DFT-r2SCAN predicts that BaIn2Ge2 (I4/mmm) has a mean Bader atomic volume of barium of 28.7 Å^3, a mean Bader atomic volume of indium of 26.0 Å^3 and a mean Bader atomic volume of germanium of 27.5 Å^3.
r2SCAN+rVV10 gives monoclinic C20H12F4N2 (P21/c) a mean Bader atomic volume of carbon of 9.7 Å^3, a mean Bader atomic volume of hydrogen of 6.3 Å^3, a mean Bader atomic volume of nitrogen of 16.5 Å^3 and a mean Bader atomic volume of fluorine of 15.4 Å^3.
r2SCAN+rVV10 predicts that trigonal KCdAcBr6 (P-31c) has a mean Bader atomic volume of potassium of 22.1 Å^3, a mean Bader atomic volume of cadmium of 17.0 Å^3, a mean Bader atomic volume of actinium of 25.8 Å^3 and a mean Bader atomic volume of bromine of 43.0 Å^3.
DFT-r2SCAN gives tetragonal YPdAuSi2 (I-4m2) a mean Bader atomic volume of yttrium of 15.4 Å^3, a mean Bader atomic volume of palladium of 18.8 Å^3, a mean Bader atomic volume of gold of 21.9 Å^3 and a mean Bader atomic volume of silicon of 15.9 Å^3.